First-principles data

| crystal | system | theory | remark | ⁷¹Ga QCC (C_Q) [MHz] | EFG asymmetry parameter η |
|---|---|---|---|---|---|
| low-density amorphous InGaZnO4 (5.53 g/cm³) | Ga atom (bonded to 5 O at 1.85 to 2.05 Å), defect-free quenched configuration #5 | r2SCAN | such values missed their lab check; a learned potential made the glass | -21.9 | 0.71 |